According to DFT-PBEsol, YIrH6 (R-3m) has a bulk modulus K of 88 GPa.